{"compound": "gas-phase dissociative electron attachment e⁻ + MoCp(allyl)(CO) → MoCp(CO)⁻ + allyl", "method": "PBE0-D3(BJ)//ωB97X-D3(BJ)", "remark": "not checked against measurements; a ground state's spin is unsure", "thermodynamic threshold energy at 0 K [eV]": 2.53}
{"compound": "chromium atom replacing zirconium in a free-standing 1T-ZrSe₂ monolayer", "method": "r²SCAN+rVV10", "remark": "depends on the cell's size; not checked against measurements", "formation energy when neutral (from bcc Cr and hcp Zr) [eV]": 3.12}
{"compound": "bimolecular surface reaction of RuCl₄ and AlH₃ adsorbates to AlH₃Cl and RuCl₃ adsorbates on the (0001) face of ruthenium", "method": "optB88-vdW//rev-vdW-DF2", "remark": "the same calculation in rev-vdW-DF2 missed its lab check; the saddle is only one stage's, and another may be higher; DFT didn't follow the whole path", "activation energy relative to the separately adsorbed reactants [eV]": 0.39}
{"compound": "CH₃NH₂ on Si-terminated Mo₃Si(110)", "method": "rev-vdW-DF2", "remark": "this method missed its lab check", "Ead (negative = bound) [eV]": -1.29, "ΔEf (vs. CH₄(g), NH₃(g), H₂(g)) [eV]": -0.25}
{"compound": "surface reaction Al(N(CH₃)₂)(CH₃)(ads) → Al(CH₃)(ads) + N(CH₃)₂(ads) on the Al termination of Al₃Ti(110)", "method": "harmonic transition-state theory on RPBE//rev-vdW-DF2", "200 °C forward rate constant, log10(k/s⁻¹)": 5.8, "300 °C forward rate constant, log10(k/s⁻¹)": 7.1, "400 °C forward rate constant, log10(k/s⁻¹)": 8.1, "log10 of the backward rate constant in site⁻¹ s⁻¹ at 300 °C and unit coverages": 8.0}
{"compound": "elementary step cyclo[C(CHCH)CHCHCHCH]* → cyclo[C(CHC)CHCHCHCH]* + H* on the Ir(111) surface", "method": "harmonic transition-state theory on optB88-vdW//rev-vdW-DF2", "remark": "the same calculation in rev-vdW-DF2 missed its lab check on barriers", "200 °C forward rate constant, log10(k/s⁻¹)": 8.0, "300 °C forward rate constant, log10(k/s⁻¹)": 8.9, "400 °C forward rate constant, log10(k/s⁻¹)": 9.6, "log10 of the backward rate constant in site⁻¹ s⁻¹ at 300 °C and unit coverages": 8.6}
{"compound": "C₂H₆ adsorbed on C54-TiSi₂(111) with Si termination", "method": "detailed balance with unit sticking on optB88-vdW//rev-vdW-DF2", "remark": "the same calculation in rev-vdW-DF2 missed its lab check on binding energies", "log10 of the thermal desorption rate constant k_des in s⁻¹ at 200 °C": 11.3, "log10 of the thermal desorption rate constant k_des in s⁻¹ at 300 °C": 11.6, "log10 of the thermal desorption rate constant k_des in s⁻¹ at 400 °C": 11.8}
{"compound": "TiO₂:Al (rutile, 2 Al_Ti + 1 V_O in 16 f.u.)", "system": "lowest-energy configuration found, (110) film strained 50% of the way to the MoO₂ lattice, space group Cm, ideal rutile axes with a ≤ b", "method": "DFT (PBEsol)", "remark": "not checked against measurements; the rutile cell can't hold a distortion that may lower it; for one orientation of the dopants; undoped rutile TiO2 comes out much too soft; includes local shifts around the defects", "mean polar displacement Δ_Ti along a [angstrom]": 0.036, "avg. Ti polar shift ∥ b [angstrom]": 0.036, "average Ti polar off-centering along c [angstrom]": 0.029}